DFT results

* Pt₅Ag (P4/mmm, tetragonal), under biaxial strain of -0.8% in the (100) plane: DFT (PBEsol) density of states within about 0.2 eV of the Fermi level 1.403 states/eV per atom, energy relative to the unstrained cell 2.002 meV/atom, mean in-plane stress, positive in tension -2.715 GPa
* FeRu3 (Pmm2): HSE06 hybrid DFT density of states within about 0.2 eV of the Fermi level 0.579 states/eV per atom, mean Fermi velocity 7.134 10⁵ m/s
* Cu₂InGa₄ (C2/m, monoclinic): SOGGA density of states within about 0.2 eV of the Fermi level 0.354 states/eV per atom
* BaGe₂ (P6/mmm, hexagonal): DFT (PBEsol) density of states within about 0.2 eV of the Fermi level 0.463 states/eV per atom, shear modulus (Hill average) 14.64 GPa, Young's modulus (Hill average) 39.47 GPa, elastic constant C11 61.22 GPa, elastic constant C12 52.96 GPa, elastic constant C13 23.72 GPa
* Mg₂Hf₂Mn (I4/mmm, tetragonal): DFT (PBEsol) (remark: doubtful) density of states within about 0.2 eV of the Fermi level 0.622 states/eV per atom
* Cu₂Ni₃Sn₂ (C2/m, monoclinic), at 6 gigapascals: vdW-DF2 density of states within about 0.2 eV of the Fermi level 0.602 states/eV per atom
* WC-type ZrTe, +2.4% axial strain along [112̄0] at fixed cross-section: HSE06 hybrid DFT density of states within about 0.2 eV of the Fermi level 0.100 states/eV per atom
* Au₇Cu (I4/mmm, tetragonal): DFT (PBEsol) (remark: doubtful) density of states within about 0.2 eV of the Fermi level 0.262 states/eV per atom
* CaPt₄In₂Sn (R3̄m, rhombohedral), at the lattice parameters of CaAu₄In₂Sn: r2SCAN meta-GGA (remark: doubtful) density of states within about 0.2 eV of the Fermi level 0.362 states/eV per atom
* Nb₂TaW₆ (C2/m, monoclinic): HSE12 density of states within about 0.2 eV of the Fermi level 0.332 states/eV per atom
* Co₃PdNi₄ (C2/m, monoclinic), +2% (100) biaxial strain, out-of-plane dimension fixed: DFT (PBEsol) density of states within about 0.2 eV of the Fermi level 1.216 states/eV per atom, spin polarisation near the Fermi level -73.98 %, largest spin moment on one atom 1.767 μB, energy relative to the unstrained cell 12.62 meV/atom, mean in-plane stress, positive in tension 8.853 GPa
* CoNi (Pmma, orthorhombic), at 5 gigapascals: PBEsol+SOC density of states within about 0.2 eV of the Fermi level 1.047 states/eV per atom, largest spin moment on one atom 1.673 μB, largest orbital moment on one atom, in size 0.070 μB; vs experiment: CoNi (Fm-3m) at ambient pressure: ordered moment 1.8 μB (for Co, neutron diffraction)
* Hf₅Mn₄Cu (P4/mmm, tetragonal), +2.4% axial strain along [110] at fixed cross-section: HSEsol density of states within about 0.2 eV of the Fermi level 0.595 states/eV per atom, spin polarisation near the Fermi level -40.82 %, largest spin moment on one atom 3.443 μB
* NiAl₃ (Pmmm, orthorhombic), under biaxial strain of -0.8% in the (001) plane: DFT-LDA density of states within about 0.2 eV of the Fermi level 0.365 states/eV per atom, mean Fermi velocity 8.135 10⁵ m/s, energy relative to the unstrained cell 0.955 meV/atom, mean in-plane stress, positive in tension -1.172 GPa
* ordered CoSi₀.₅Ge₀.₅ (Cm, monoclinic), [001] axis strained uniaxially by -0.8%: DFT (PBEsol) density of states within about 0.2 eV of the Fermi level 0.550 states/eV per atom, energy relative to the unstrained cell 0.806 meV/atom, uniaxial stress, positive in tension -2.561 GPa
* HfFeIr₂ (P4/mmm, tetragonal): r2SCAN meta-GGA (remark: doubtful: it relaxed to a cell whose proportions differ from the given one's by over 8%) density of states within about 0.2 eV of the Fermi level 0.556 states/eV per atom, mean Fermi velocity 4.111 10⁵ m/s, spin polarisation near the Fermi level -71.15 %, shear modulus (Hill average) 90.42 GPa, Young's modulus (Hill average) 240.8 GPa, elastic constant C11 319.8 GPa